Simulation summary

hexagonal Sb2Si3O9 (space group No. 176) by r2SCAN+rVV10 shifted to the HSE06 gap → long-wavelength refractive index 1.79, high-frequency dielectric constant 3.20, refractive index at a wavelength of 589 nm 1.81, optical anisotropy Δn in the long-wavelength limit 0.068, birefringence at 589 nm 0.075, Abbe number 42
monoclinic Sn2YNaBr8 (space group No. 10) by r2SCAN+rVV10 shifted to the HSE06 gap → long-wavelength refractive index 2.08, high-frequency dielectric constant 4.34, refractive index at a wavelength of 589 nm 2.19, optical anisotropy Δn in the long-wavelength limit 0.020, birefringence at 589 nm 0.041, Abbe number 13
CsCuO2 (space group Cmcm) by r2SCAN shifted to the HSE06 gap → long-wavelength refractive index 1.86, high-frequency dielectric constant 3.46, refractive index at a wavelength of 589 nm 1.94, optical anisotropy Δn in the long-wavelength limit 0.486, birefringence at 589 nm 0.593, Abbe number 14
monoclinic C14H17NO3S (space group No. 4) by r2SCAN+rVV10 shifted to the HSE06 gap → long-wavelength refractive index 1.74, high-frequency dielectric constant 3.03, refractive index at a wavelength of 589 nm 1.78, optical anisotropy Δn in the long-wavelength limit 0.056, birefringence at 589 nm 0.062, Abbe number 27
Ba2PdIrO6 (space group I4/m) by r2SCAN shifted to the HSE06 gap → long-wavelength refractive index 3.21, high-frequency dielectric constant 10.3, refractive index at a wavelength of 589 nm 4.26, optical anisotropy Δn in the long-wavelength limit 0.986, birefringence at 589 nm 2.536, direct absorption onset at α = 1 μm⁻¹ 1.54 eV
BaNH (space group Cmcm) by r2SCAN shifted to the HSE06 gap → long-wavelength refractive index 2.03, high-frequency dielectric constant 4.12, refractive index at a wavelength of 589 nm 2.13, optical anisotropy Δn in the long-wavelength limit 0.052, birefringence at 589 nm 0.048, direct absorption onset at α = 1 μm⁻¹ 2.74 eV
trigonal V2Cr4O9 (space group No. 165) by r2SCAN+U shifted to the HSE06 gap → long-wavelength refractive index 2.29, high-frequency dielectric constant 5.26, refractive index at a wavelength of 589 nm 2.39, optical anisotropy Δn in the long-wavelength limit 0.016, birefringence at 589 nm 0.024, Abbe number 16
C8H16N2O6S (space group C2/c) by r2SCAN+rVV10 shifted to the HSE06 gap → long-wavelength refractive index 1.72, high-frequency dielectric constant 2.95, refractive index at a wavelength of 589 nm 1.76, optical anisotropy Δn in the long-wavelength limit 0.293, birefringence at 589 nm 0.346, Abbe number 22
SrAgF4 (space group I41/a) by r2SCAN shifted to the HSE06 gap → long-wavelength refractive index 1.63, high-frequency dielectric constant 2.65, refractive index at a wavelength of 589 nm 1.66, optical anisotropy Δn in the long-wavelength limit 0.158, birefringence at 589 nm 0.190, Abbe number 19
rhombohedral FeBi2CaO6 (space group No. 146) by r2SCAN+U shifted to the HSE06 gap → long-wavelength refractive index 2.56, high-frequency dielectric constant 6.56, refractive index at a wavelength of 589 nm 2.51, optical anisotropy Δn in the long-wavelength limit 0.167, birefringence at 589 nm 0.346, direct absorption onset at α = 1 μm⁻¹ 1.13 eV
orthorhombic Pb4SeS3 (space group No. 65) by r2SCAN+rVV10 shifted to the HSE06 gap → long-wavelength refractive index 3.80, high-frequency dielectric constant 14.5, refractive index at a wavelength of 589 nm 4.72, optical anisotropy Δn in the long-wavelength limit 0.003, birefringence at 589 nm 0.010, direct absorption onset at α = 1 μm⁻¹ 0.94 eV
Ca3ThZr2N6 (space group C2/m) by r2SCAN shifted to the HSE06 gap → long-wavelength refractive index 2.70, high-frequency dielectric constant 7.27, refractive index at a wavelength of 589 nm 3.15, optical anisotropy Δn in the long-wavelength limit 0.170, birefringence at 589 nm 0.277, direct absorption onset at α = 1 μm⁻¹ 1.94 eV
KCu(HSeO3)2Br (space group P2/c) by r2SCAN shifted to the HSE06 gap → long-wavelength refractive index 1.76, high-frequency dielectric constant 3.11, refractive index at a wavelength of 589 nm 1.80, optical anisotropy Δn in the long-wavelength limit 0.114, birefringence at 589 nm 0.130, Abbe number 33
Rb3BaBi(P2O7)2 (space group P21) by r2SCAN shifted to the HSE06 gap + SOC → long-wavelength refractive index 1.65, high-frequency dielectric constant 2.71, refractive index at a wavelength of 589 nm 1.67, optical anisotropy Δn in the long-wavelength limit 0.024, birefringence at 589 nm 0.027, Abbe number 45
Li7IrO6 (space group R3) by r2SCAN shifted to the HSE06 gap → long-wavelength refractive index 2.23, high-frequency dielectric constant 4.98, refractive index at a wavelength of 589 nm 1.86, optical anisotropy Δn in the long-wavelength limit 0.145, birefringence at 589 nm 0.923, direct absorption onset at α = 1 μm⁻¹ 1.65 eV
orthorhombic AgLa2KS4 (space group No. 63) by r2SCAN+rVV10 shifted to the HSE06 gap → long-wavelength refractive index 2.33, high-frequency dielectric constant 5.43, refractive index at a wavelength of 589 nm 2.47, optical anisotropy Δn in the long-wavelength limit 0.076, birefringence at 589 nm 0.092, direct absorption onset at α = 1 μm⁻¹ 2.71 eV
monoclinic Mn2HgPbCl8 (space group No. 10) by r2SCAN+U+rVV10 shifted to the HSE06 gap → long-wavelength refractive index 1.98, high-frequency dielectric constant 3.91, refractive index at a wavelength of 589 nm 2.04, optical anisotropy Δn in the long-wavelength limit 0.029, birefringence at 589 nm 0.030, Abbe number 20
trigonal GaCoIO6 (space group No. 163) by r2SCAN shifted to the HSE06 gap → long-wavelength refractive index 1.99, high-frequency dielectric constant 3.94, refractive index at a wavelength of 589 nm 2.03, optical anisotropy Δn in the long-wavelength limit 0.048, birefringence at 589 nm 0.046, Abbe number 29
LiAgCuCl4 (space group Imma) by r2SCAN shifted to the HSE06 gap → long-wavelength refractive index 2.04, high-frequency dielectric constant 4.15, refractive index at a wavelength of 589 nm 2.49, optical anisotropy Δn in the long-wavelength limit 0.093, birefringence at 589 nm 0.346, direct absorption onset at α = 1 μm⁻¹ 2.09 eV
BiBO3 (space group P2/c) by r2SCAN shifted to the HSE06 gap → long-wavelength refractive index 2.07, high-frequency dielectric constant 4.30, refractive index at a wavelength of 589 nm 2.14, optical anisotropy Δn in the long-wavelength limit 0.124, birefringence at 589 nm 0.138, Abbe number 25
monoclinic HfCrAgS4 (space group No. 10) by r2SCAN shifted to the HSE06 gap → long-wavelength refractive index 2.90, high-frequency dielectric constant 8.43, refractive index at a wavelength of 589 nm 3.55, optical anisotropy Δn in the long-wavelength limit 0.189, birefringence at 589 nm 0.540, direct absorption onset at α = 1 μm⁻¹ 1.85 eV
monoclinic Rb3Se2O8 (space group No. 5) by r2SCAN shifted to the HSE06 gap → long-wavelength refractive index 1.80, high-frequency dielectric constant 3.23, refractive index at a wavelength of 589 nm 2.86, optical anisotropy Δn in the long-wavelength limit 0.451, birefringence at 589 nm 2.625, direct absorption onset at α = 1 μm⁻¹ 2.12 eV
tetragonal EuSr3Cl8 (space group No. 139) by r2SCAN+rVV10 shifted to the HSE06 gap → long-wavelength refractive index 1.67, high-frequency dielectric constant 2.78, refractive index at a wavelength of 589 nm 1.69, optical anisotropy Δn in the long-wavelength limit 0.000, birefringence at 589 nm 0.000, Abbe number 49
BaTeF6 (space group P21/c) by r2SCAN shifted to the HSE06 gap → long-wavelength refractive index 1.61, high-frequency dielectric constant 2.60, refractive index at a wavelength of 589 nm 1.63, optical anisotropy Δn in the long-wavelength limit 0.051, birefringence at 589 nm 0.054, Abbe number 51